Computed values

Crystal; Symmetry; Method; Result
HgCaC4N4S4; I-4; r²SCAN; "mass per unit volume 2.776 g/cc; average distance from each atom to its closest neighbor 1.491 Å; lattice constant a 11.89 Å; avg. NN distance at the Ca site (4 neighbors) 2.357 Å"
orthorhombic Rb2CdI3Cl; #71; r²SCAN; "mass per unit volume 4.019 g/cc; average distance from each atom to its closest neighbor 3.085 Å; lattice constant a 5.314 Å; lattice parameter b 5.890 Å; lattice parameter c 18.47 Å; avg. NN distance at the Cd site (2 neighbors) 2.657 Å"